compound & system & method & remark & (0/−) level relative to the valence band maximum [eV] & (0/−) level's depth below the conduction band minimum [eV] \\
\hline
baddeleyite-type HfO2 & S substituting for O complexed with H at an interstitial site, oxygen site having 3 hafnium neighbours, mean distance 2.08 Å, excess of spin-up over spin-down worth 1 μB at charge 0 and 0 μB at charge -1 & DD-r2SCAN & one charge is never the lowest (negative U) & 3.25 & 3.33 \\